DFT results

## Ge2Ga2Te5 (P-3m1), -1.6% biaxial strain in the (0001) plane
rev-vdW-DF2 results
strain normal to the (0001) plane: 1.724 %

## rhombohedral MgCdZn$_2$O$_4$ (R3m, no. 160), +0.75% biaxial strain in the (0001) plane
PBE results
strain normal to the (0001) plane: -0.552 %

## trigonal SnC$_2$Si$_9$ (P3, no. 143), -2% biaxial strain in the (0001) plane
PBE results
strain normal to the (0001) plane: 0.743 %

## trigonal ZrTaNb$_2$N$_4$ (P3m1, no. 156), -1.2% biaxial strain in the (0001) plane
r²SCAN results
strain normal to the (0001) plane: 0.564 %

## rhombohedral Cd$_2$Zn$_3$S$_3$Se$_2$ (R3m, no. 160), +0.8% biaxial strain in the (0001) plane
LDA results
strain normal to the (0001) plane: -0.596 %

## hexagonal WMoSe$_4$ (P$\bar{6}$m2, no. 187), -1% biaxial strain in the (0001) plane
PBE+D3(BJ) results
strain normal to the (0001) plane: 0.414 %

## hexagonal Ca$_3$Ag$_3$SbPAs (P$\bar{6}$, no. 174), -1% biaxial strain in the (0001) plane
PBEsol results
strain normal to the (0001) plane: 0.796 %

## trigonal TiSnS$_2$Se$_2$ (P3m1, no. 156), -1% biaxial strain in the (0001) plane
PBE+D3(BJ) results
strain normal to the (0001) plane: 0.622 %

## alpha-quartz SiO$_2$ (P3$_2$21, no. 154), +0.5% biaxial strain in the (0001) plane
PBEsol results
strain normal to the (0001) plane: -0.072 %

## ilmenite CdSnO3 (R-3), -1% biaxial strain in the (0001) plane
PBEsol results
strain normal to the (0001) plane: 1.125 %

## rhombohedral Na$_2$BiSbO$_6$ (R3, no. 146), -1% biaxial strain in the (0001) plane
PBE results
strain normal to the (0001) plane: 0.580 %

## beta-MoSi$_2$, +1% biaxial strain in the (0001) plane
PBE results
strain normal to the (0001) plane: -0.584 %